At the HSE level, monoclinic SnHg2Zn3Te6 [C2] shows a calculated band gap Eg of 0.0 eV. According to DFT-LDA, orthorhombic RbMg3CdP3 [Pmm2] has a lowest q = 0 optical phonon frequency ν_opt (minus sign if imaginary) of 49.48 cm^-1. At the r²SCAN+rVV10 level, monoclinic TiZrVTe6 [Cm] (-0.8% isotropic strain within the (001) plane) shows a mean density of states in a window of roughly ±0.2 eV centred on EF of 0.369 states/eV per atom, a spin polarization ratio near the Fermi energy of 43.05 %, a largest local spin magnetic moment μ_spin of 1.890 μ_B, a strain energy per atom of 0.851 meV/atom and an average in-plane normal stress (+ tensile, − compressive) of -0.594 GPa. At the HSE level, VNiAs [Pnma] (+1% uniaxial strain along [100]) shows a calculated band gap Eg of 0.0 eV. According to GGA-PBEsol, tetragonal FeCo5Al4 [P4/mmm] (at a pressure of 15 GPa) has an average volume per atom of 11 Å³ per atom. According to TASK, rhombohedral KMg4Sb3 [R-3m] has a me* of 0.31 mₑ. At the HSE level, tetragonal Ti4MoIr3 [I4/mmm] shows a lowest q = 0 optical phonon frequency ν_opt (minus sign if imaginary) of 107.4 cm^-1. According to GGA-PBEsol, tetragonal Ag5Au2 [I4/mmm] (-1% isotropic strain within the (100) plane) has an average volume per atom of 17 Å³ per atom. According to GGA-PBEsol, CrAl [Fd-3m] (+1.5% biaxial strain in the (110) plane) has a largest local spin magnetic moment μ_spin of 1.462 μ_B, a magnetocrystalline anisotropy energy (MAE, easy axis positive) of -0.002 meV/atom, a magnetocrystalline anisotropy energy density (positive for an easy axis) of -0.021 MJ/m³, an orbital part of the moment on the most strongly magnetic element of -0.005 μ_B and a strain energy per atom of 4.400 meV/atom. At the GGA-PBEsol level, Zr4InGaC2 [R-3m] shows a formation energy of -0.8 eV atom⁻¹. According to AM05, Mo2NiCuAl4 [Amm2] has a mean density of states in a window of roughly ±0.2 eV centred on EF of 0.616 states/eV per atom. At the r²SCAN level, orthorhombic ordered Mg0.25Cd0.25Hg0.5Se [Amm2] shows a configurational energy (I-42m ordering taken as zero) of 1.026 meV/atom. At the rev-vdW-DF2 level, trigonal HfVS3Te [P3m1] shows an average volume per atom of 22 Å³ per atom. At the SCAN+rVV10 level, trigonal MoSn3S4Se4 [P3m1] shows a mean density of states in a window of roughly ±0.4 eV centred on EF of 0.329 states/eV per atom. According to rVV10, triclinic C26H17F2NO4 [P-1] has a lowest q = 0 optical phonon frequency ν_opt (minus sign if imaginary) of 33.22 cm^-1. At the rev-vdW-DF2 level, trigonal ordered ReS0.5Se0.5Te [P3m1] (lattice fixed to that of W2SSeTe2) shows a mean density of states in a window of roughly ±0.2 eV centred on EF of 0.925 states/eV per atom.